DFT results

[r2SCAN+rVV10] ScF3(100) at its fivefold site, top Sc atom (originally bonded to 5 F) carrying 1 OCH3 (the surface has 1 F fewer), 1.62 nm² cell: Bader charge q of the scandium atom = 2.26 e, sum of the Bader charges of the ligands = -0.65 e, Δz of the Sc atom (positive outward) = -0.03 Å, shortest Sc–surface bond length = 1.99 Å, number of remaining Sc–surface bonds = 5
[r2SCAN] w-aluminium nitride, substitutional scandium impurity at the aluminum site: scandium Bader net charge at a total defect charge of 0 = 1.88 e